Calculated properties

crystal  symmetry  system  method  remark  result
orthorhombic gallium aluminum nitride (Ga3AlN4)  Pmc2_1, orthorhombic  +3% uniaxial strain along [100]  GFN1-xTB (tight binding)  -  energy relative to the unstrained structure 5.021 meV per atom; σ (uniaxial, tension positive) 4.158 GPa
delta′-NNb  -  +1% biaxial strain in the (0001) plane  PBEsol  -  electronic DOS in a window of about ±0.2 eV centered on the Fermi energy 0.217 states/eV per atom; avg. Fermi velocity v_F 4.770 10⁵ m/s; energy relative to the unstrained structure 4.684 meV per atom; average of the two in-plane principal stresses (tension taken as positive) 7.196 GPa
rhombohedral lithium tantalum niobium oxide (Li2TaNbO6)  R-3, rhombohedral  -  r²SCAN+rVV10  -  E_f -2.9 eV per atom
trigonal hafnium zirconium sulfide (HfZrS4)  P-3m1, trigonal  +1.5% biaxial strain in the (0001) plane  LDA  -  calculated band gap 0.7 eV
trigonal C5Si2Sn  P3m1, trigonal  -  PW91  -  volume per atom 11 Å3/atom
monoclinic cesium rubidium bismuth fluoride (CsRbBi2F8)  P2/m, monoclinic  +1% biaxial strain in the (010) plane, other dimensions held  PBEsol  -  ⟨d_NN⟩ 2.413 angstrom; minimum first-shell distance around F 2.237 angstrom; longest F–X distance (X = first-shell neighbor) 2.593 angstrom
AuBiO2  P4mm  -  r²SCAN  doubtful: the average over energy may be far from the value at the Fermi level itself, and can even change the other way  electronic DOS in a window of about ±0.2 eV centered on the Fermi energy 0.140 states/eV per atom
orthorhombic Cl2F2Ti  Cmmm, orthorhombic  +1% biaxial strain in the (010) plane  CHGNet 0.3.0+D3(BJ) (machine-learned potential)  -  energy relative to the unstrained structure 1.674 meV per atom; average of the two in-plane principal stresses (tension taken as positive) 1.122 GPa
monoclinic tantalum vanadium oxide (Ta3VO10)  Pm, monoclinic  at 10 GPa  r²SCANh  -  calculated band gap 2.6 eV
monoclinic O8Si3Sn  C2, monoclinic  on the lattice of GeSi3O8  PBE  doubtful  harmonic mean of the directional hole effective masses 4.029 m₀
Ni6GeSi  P4/mmm  -2% uniaxial strain along [001]  PBE  -  energy relative to the unstrained structure 2.499 meV per atom; σ (uniaxial, tension positive) -3.635 GPa
GeTiO3  P4mm  -  PBE0  -  calculated band gap 3.8 eV
orthorhombic B3CRu2  Pmn2_1, orthorhombic  -  PET-OMat-S (machine-learned potential)  without LO-TO splitting  maximum zone-center phonon frequency (no LO-TO splitting) 881 1/cm
tetragonal barium strontium tin oxide (BaSr2Sn3O9)  P4/mmm, tetragonal  -  SevenNet-0 (machine-learned potential)  -  E_f -2.2 eV per atom
cubic Fe-Ni compound Fe3Ni  Pm-3m, cubic  -  EAM (force field)  -  volume per atom 12 Å3/atom
rhombohedral Pd-Au compound PdAu  R-3m, rhombohedral  -1.2% uniaxial strain along [1-100]  PBEsol  doubtful: the average over energy may be far from the value at the Fermi level itself, and can even change the other way  electronic DOS in a window of about ±0.2 eV centered on the Fermi energy 0.654 states/eV per atom